Calculated properties

Crystal, Symmetry, System, Functional, CBM depth below vacuum [eV], experiment
InGa4P5, "R3m, #160", "(11-20) slab, slab thickness = 7.8 Å", LAK, 3.96, -
hafnia (HfO2), "Pca2_1, #29", "(100) slab, slab thickness = 5.3 Å", HSE06@PBE, 2.60, HfO2 (phase not stated): electron affinity 2.5 eV